First-principles data

HSE06 at r²SCAN's lattice gives the iron–phosphorus complex (Fe_Ga–P_N) in α-gallium nitride (charge -1, Cs symmetry, local vibrational mode: the 2nd highest of 3, in a phonon gap) (remark: its lab check passed, but had no case like this) a harmonic frequency ω of 468 1/cm.
r²SCAN+rVV10//rev-vdW-DF2 gives the HCOOH* fragmentation step giving HCO* + OH* on an Rh(100) slab (remark: the same calculation in rev-vdW-DF2 missed its lab check) a forward activation barrier from the adsorbed reactant of 0.15 eV and an apparent activation energy relative to the gas-phase reactant of -0.83 eV.